Relaxed structures from a DFT study of SiH(NMe2)3 adsorbed on bare In0.5Ga0.5As(110)

They can include metastable forms and reference structures, such as a clean host or a free molecule. Learned potentials proposed many of the starting structures, and made any amorphous part.

A slab (As30C6Ga15H19In15N3Si), relaxed in r2SCAN+rVV10 with the first 24 atoms held:
89
Lattice="10.1604 0 0 -0.0606 14.3474 0 0 0 30" pbc="T T F"
As 9.29 2.441 5
As 2.495 7.223 5.001
As 5.863 12.005 5.002
As 2.868 0.101 5.187
As 6.235 4.884 5.186
As 9.6 9.665 5.185
In 0.324 0.246 5.726
In 3.692 5.027 5.726
In 7.057 9.808 5.729
Ga 7.025 2.679 5.833
Ga 0.23 7.46 5.834
Ga 3.598 12.243 5.835
As 5.894 1.146 7.337
In 0.028 3.471 7.277
As 9.26 5.927 7.338
In 3.393 8.253 7.279
As 2.467 10.711 7.339
In 6.761 13.036 7.279
Ga 3.418 1.101 7.382
Ga 6.785 5.884 7.382
Ga -0.008 10.668 7.379
As 2.648 3.445 7.492
As 6.013 8.226 7.495
As 9.381 13.01 7.493
As 5.93 4.752 9.429
As 9.285 9.583 9.444
As 2.493 14.322 9.43
As 9.474 2.248 9.509
In 6.853 2.293 9.488
Ga 3.449 4.683 9.479
As 2.671 7.044 9.524
In 0.048 7.13 9.463
Ga 6.803 9.482 9.477
In 3.426 11.873 9.487
Ga 0.006 14.227 9.534
As 6.055 11.849 9.55
As 5.882 8.283 11.447
Ga 0.082 3.464 11.517
As 2.544 3.507 11.456
As 6.08 1.013 11.642
As 9.434 5.797 11.569
Ga 3.419 8.223 11.578
As 2.609 10.557 11.61
Ga 6.845 13.02 11.615
As 9.311 13.162 11.622
In 3.449 1.046 11.672
In 6.81 5.84 11.677
In -0.014 10.667 11.713
Ga 7.138 2.635 13.102
Ga 0.326 7.335 13.097
Ga 3.67 12.13 13.1
In 3.655 5.028 13.226
In 7.021 9.77 13.216
In 0.271 0.302 13.571
As 9.479 2.731 13.705
As 2.658 7.367 13.775
As 5.999 12.094 13.763
As 9.483 9.361 13.946
As 2.778 14.204 13.936
As 6.124 4.662 13.962
H 9.004 12.222 14.599
H 7.582 14.259 14.835
H 1.743 3.099 15.534
H 0.37 12.124 15.491
C 9.497 12.473 15.541
N 9.472 13.937 15.739
C 8.154 0.114 15.781
H 8.179 1.192 15.943
H 2.65 1.699 16.134
H 8.979 11.924 16.332
C 1.945 2.479 16.421
H 9.629 3.572 16.619
H 7.504 13.993 16.575
H 1.652 13.884 16.806
N 0.72 1.903 16.943
Si 0.425 0.231 17.042
H 2.42 3.119 17.176
C 9.953 2.91 17.43
H 9.072 2.44 17.869
H 8.418 12.768 18.023
H 0.268 3.529 18.203
N 9.764 14.3 18.554
C 8.88 13.207 18.903
H 9.408 12.407 19.442
H 0.914 1.374 19.469
H 8.074 13.566 19.554
C 0.223 0.578 19.742
H 9.586 1.014 20.358
H 0.703 14.198 20.363

A slab (As30C6Ga15H19In15N3Si), relaxed in r2SCAN+rVV10 with the first 24 atoms held:
89
Lattice="10.1604 0 0 -0.0606 14.3474 0 0 0 30" pbc="T T F"
As 9.29 2.441 5
As 2.495 7.223 5.001
As 5.863 12.005 5.002
As 2.868 0.101 5.187
As 6.235 4.884 5.186
As 9.6 9.665 5.185
In 0.324 0.246 5.726
In 3.692 5.027 5.726
In 7.057 9.808 5.729
Ga 7.025 2.679 5.833
Ga 0.23 7.46 5.834
Ga 3.598 12.243 5.835
As 5.894 1.146 7.337
In 0.028 3.471 7.277
As 9.26 5.927 7.338
In 3.393 8.253 7.279
As 2.467 10.711 7.339
In 6.761 13.036 7.279
Ga 3.418 1.101 7.382
Ga 6.785 5.884 7.382
Ga -0.008 10.668 7.379
As 2.648 3.445 7.492
As 6.013 8.226 7.495
As 9.381 13.01 7.493
As 5.949 4.719 9.41
As 9.259 9.581 9.428
As 9.466 2.253 9.508
Ga 3.478 4.678 9.467
As 2.667 7.026 9.51
In 0.045 7.138 9.456
Ga 6.784 9.49 9.469
In 3.415 11.889 9.473
As 6.037 11.861 9.546
Ga 0.01 14.236 9.534
As 2.508 14.346 9.463
In 6.838 2.247 9.553
As 2.59 3.518 11.447
As 5.874 8.232 11.398
Ga 0.131 3.509 11.463
As 2.54 10.513 11.534
As 9.444 5.829 11.574
Ga 3.415 8.205 11.554
Ga 6.771 13.042 11.623
As 9.248 13.143 11.594
In 3.512 1.06 11.717
In 6.817 5.792 11.653
In 10.094 10.66 11.696
As 6.15 1.07 11.806
Ga 3.563 12.06 13.037
Ga 0.329 7.371 13.114
In 3.684 5.042 13.231
In 6.997 9.693 13.179
In 0.247 0.322 13.44
Ga 7.254 2.553 13.527
As 9.669 2.796 13.665
As 5.873 11.968 13.677
As 2.671 7.385 13.768
As 2.704 14.134 13.919
As 6.16 4.735 13.97
As 9.457 9.403 13.961
H 7.443 13.623 14.757
H 5.357 0.56 15.094
H 5.077 2.279 15.398
N 7.099 1.691 15.577
H 9.427 12.294 15.639
C 5.643 1.403 15.725
Si 7.907 0.101 15.893
N 9.674 0.055 15.887
H 0.912 12.881 15.915
C 10.027 13.012 16.204
H 1.414 0.841 16.299
H 8.467 3.122 16.335
H 0.113 2.028 16.355
H 5.748 12.679 16.383
C 7.467 2.748 16.55
H 6.77 3.582 16.458
C 0.377 1.004 16.607
H 5.387 1.179 16.765
H 9.919 12.794 17.271
N 7.26 13.777 17.349
C 6.098 12.905 17.391
H 7.418 2.363 17.575
H 0.322 0.859 17.692
H 6.348 11.956 17.882
H 5.271 13.366 17.95
H 8.694 0.405 18.61
C 7.774 14.086 18.667
H 8.089 13.173 19.19
H 7.073 0.228 19.291

A slab (As30C6Ga15H19In15N3Si), relaxed in r2SCAN+rVV10 with the first 24 atoms held:
89
Lattice="10.1604 0 0 -0.0606 14.3474 0 0 0 30" pbc="T T F"
As 9.29 2.441 5
As 2.495 7.223 5.001
As 5.863 12.005 5.002
As 2.868 0.101 5.187
As 6.235 4.884 5.186
As 9.6 9.665 5.185
In 0.324 0.246 5.726
In 3.692 5.027 5.726
In 7.057 9.808 5.729
Ga 7.025 2.679 5.833
Ga 0.23 7.46 5.834
Ga 3.598 12.243 5.835
As 5.894 1.146 7.337
In 0.028 3.471 7.277
As 9.26 5.927 7.338
In 3.393 8.253 7.279
As 2.467 10.711 7.339
In 6.761 13.036 7.279
Ga 3.418 1.101 7.382
Ga 6.785 5.884 7.382
Ga -0.008 10.668 7.379
As 2.648 3.445 7.492
As 6.013 8.226 7.495
As 9.381 13.01 7.493
As 5.93 4.757 9.431
As 9.282 9.573 9.438
As 2.49 14.321 9.429
As 9.475 2.244 9.507
In 6.854 2.299 9.486
Ga 3.449 4.69 9.476
In 0.048 7.121 9.467
As 2.671 7.052 9.528
Ga 6.801 9.48 9.479
As 6.057 11.848 9.55
In 3.428 11.873 9.487
Ga 0.003 14.223 9.537
Ga 0.083 3.446 11.523
As 2.544 3.518 11.453
As 5.884 8.287 11.456
As 6.078 1.017 11.636
As 9.432 5.781 11.571
Ga 3.422 8.235 11.584
As 2.6 10.57 11.614
Ga 6.841 13.029 11.61
As 9.31 13.153 11.624
In 3.448 1.061 11.661
In 6.809 5.838 11.684
In -0.024 10.658 11.702
Ga 7.138 2.611 13.123
Ga 0.324 7.325 13.09
Ga 3.645 12.157 13.102
In 3.664 5.032 13.223
In 7.015 9.791 13.22
In 0.281 0.255 13.591
As 9.482 2.699 13.706
As 5.969 12.113 13.748
As 2.655 7.368 13.774
As 9.48 9.353 13.937
As 2.796 14.249 13.944
As 6.129 4.652 13.966
H 9.74 11.919 14.939
H 8.188 12.785 14.896
H 7.666 0.817 15.494
C 9.073 12.578 15.5
N 9.777 13.836 15.835
H 1.148 1.807 16.097
H 1.406 12.772 16.172
H 0.598 3.441 16.417
H 8.756 12.046 16.405
Si 8.657 0.614 16.583
H 6.063 13.795 16.578
C 0.759 13.476 16.7
C 0.67 2.436 16.847
H 1.41 -0.001 16.969
N 9.518 1.939 17.216
H 8.648 3.844 17.502
H 0.397 12.99 17.614
C 6.388 13.641 17.608
H 1.325 2.484 17.727
H 6.419 12.558 17.79
N 7.681 14.258 17.838
C 8.802 2.902 18.041
H 7.828 2.509 18.334
H 5.629 14.07 18.276
H 9.371 3.122 18.953
C 8.157 14.111 19.198
H 9.178 0.265 19.32
H 8.281 13.054 19.471
H 7.509 0.206 19.91

A slab (As30C6Ga15H19In15N3Si), relaxed in r2SCAN+rVV10 with the first 24 atoms held:
89
Lattice="10.1604 0 0 -0.0606 14.3474 0 0 0 30" pbc="T T F"
As 9.29 2.441 5
As 2.495 7.223 5.001
As 5.863 12.005 5.002
As 2.868 0.101 5.187
As 6.235 4.884 5.186
As 9.6 9.665 5.185
In 0.324 0.246 5.726
In 3.692 5.027 5.726
In 7.057 9.808 5.729
Ga 7.025 2.679 5.833
Ga 0.23 7.46 5.834
Ga 3.598 12.243 5.835
As 5.894 1.146 7.337
In 0.028 3.471 7.277
As 9.26 5.927 7.338
In 3.393 8.253 7.279
As 2.467 10.711 7.339
In 6.761 13.036 7.279
Ga 3.418 1.101 7.382
Ga 6.785 5.884 7.382
Ga -0.008 10.668 7.379
As 2.648 3.445 7.492
As 6.013 8.226 7.495
As 9.381 13.01 7.493
As 5.934 4.73 9.403
As 9.28 9.553 9.428
As 2.571 -0.001 9.46
As 9.462 2.265 9.524
Ga 3.461 4.678 9.479
As 2.674 7.035 9.523
In 0.05 7.099 9.477
Ga 6.794 9.503 9.472
In 3.411 11.886 9.477
As 6.031 11.87 9.546
Ga 0.017 14.256 9.488
In 6.831 2.26 9.55
As 5.889 8.288 11.422
Ga 0.103 3.466 11.543
As 2.568 3.507 11.465
As 9.221 13.072 11.463
In 6.807 5.837 11.62
As 9.437 5.799 11.611
Ga 3.429 8.222 11.567
As 2.611 10.549 11.589
Ga 6.752 13.068 11.62
In 3.51 1.054 11.725
In -0.01 10.626 11.688
As 6.144 1.101 11.807
Ga 0.326 7.374 13.119
Ga 3.66 12.096 13.109
In 0.284 0.26 13.171
In 3.664 5.05 13.228
In 7.023 9.757 13.206
Ga 7.179 2.599 13.595
As 9.632 2.644 13.74
As 2.666 7.389 13.775
As 5.992 12.07 13.769
As 6.143 4.797 13.919
As 2.641 14.126 13.932
As 9.486 9.416 13.964
H 5.407 0.392 14.643
H 7.617 14.316 14.899
H 4.685 1.957 15.043
C 5.384 1.193 15.38
N 6.743 1.764 15.517
C 7.675 0.632 15.767
H 8.131 5.223 15.844
H 8.682 1.01 15.942
H 9.779 4.601 15.909
H 3.709 3.977 16.169
H 5.032 0.759 16.323
C 8.884 4.799 16.508
H 7.346 0.048 16.632
H 5.445 6.027 16.581
Si 6.87 2.865 16.996
C 4.195 3.633 17.098
N 8.409 3.569 17.126
N 5.599 3.99 17.142
H 0.133 2.622 17.217
H 4.047 2.557 17.176
H 9.141 5.543 17.274
C 5.783 5.406 17.421
H 6.826 5.635 17.618
C 9.464 2.906 17.878
H 3.667 4.103 17.934
H 6.769 1.811 18.04
H 5.203 5.683 18.308
H 9.089 2.008 18.368
H 9.863 3.574 18.651

A slab (As30C6Ga15H19In15N3Si), relaxed in r2SCAN+rVV10 with the first 24 atoms held:
89
Lattice="10.1604 0 0 -0.0606 14.3474 0 0 0 30" pbc="T T F"
As 9.29 2.441 5
As 2.495 7.223 5.001
As 5.863 12.005 5.002
As 2.868 0.101 5.187
As 6.235 4.884 5.186
As 9.6 9.665 5.185
In 0.324 0.246 5.726
In 3.692 5.027 5.726
In 7.057 9.808 5.729
Ga 7.025 2.679 5.833
Ga 0.23 7.46 5.834
Ga 3.598 12.243 5.835
As 5.894 1.146 7.337
In 0.028 3.471 7.277
As 9.26 5.927 7.338
In 3.393 8.253 7.279
As 2.467 10.711 7.339
In 6.761 13.036 7.279
Ga 3.418 1.101 7.382
Ga 6.785 5.884 7.382
Ga -0.008 10.668 7.379
As 2.648 3.445 7.492
As 6.013 8.226 7.495
As 9.381 13.01 7.493
As 5.929 4.758 9.432
As 9.292 9.562 9.434
As 2.498 14.332 9.444
In 6.844 2.296 9.493
As 9.469 2.26 9.521
Ga 3.447 4.682 9.484
As 2.678 7.049 9.532
In 0.054 7.108 9.472
Ga 6.808 9.484 9.477
As 6.046 11.847 9.543
In 3.421 11.878 9.486
Ga 0.013 14.246 9.502
As 2.54 3.508 11.47
As 5.898 8.304 11.458
As 9.281 13.11 11.52
As 6.067 1.018 11.648
Ga 0.076 3.453 11.557
As 9.439 5.793 11.594
Ga 3.435 8.24 11.582
As 2.64 10.582 11.63
Ga 6.819 13.025 11.603
In 3.434 1.045 11.715
In 6.814 5.855 11.675
In 0.015 10.648 11.688
Ga 7.139 2.615 13.135
Ga 0.341 7.356 13.096
Ga 3.693 12.154 13.148
In 3.67 5.04 13.222
In 7.044 9.799 13.226
In 0.224 0.213 13.424
As 9.485 2.651 13.739
As 2.673 7.378 13.774
As 6.041 12.131 13.786
As 9.513 9.395 13.937
As 6.139 4.675 13.951
As 2.709 14.198 13.986
H 9.367 13.922 15.195
H 6.791 0.113 15.388
H 6.574 1.884 15.375
C 6.774 1.006 16.017
H 9.792 11.668 16.06
H 0.533 2.279 16.385
H 8.214 10.938 16.362
H 2.091 1.445 16.486
H 5.91 0.927 16.692
N 8.013 1.166 16.74
Si 9.117 14.279 16.691
C 9.018 11.531 16.817
H 8.082 3.271 16.861
C 1.161 1.662 17.029
N 8.52 12.806 17.282
N 0.473 0.438 17.408
C 8.08 2.389 17.515
H 9.45 10.938 17.634
H 2.147 13.6 17.662
H 6.574 12.159 17.758
H 1.419 2.249 17.921
H 8.98 2.404 18.126
H 7.213 2.468 18.182
C 7.413 12.703 18.211
C 1.242 13.901 18.206
H 0.686 13.006 18.481
H 7.065 13.696 18.495
H 1.618 0.058 19.128
H 7.709 12.17 19.123
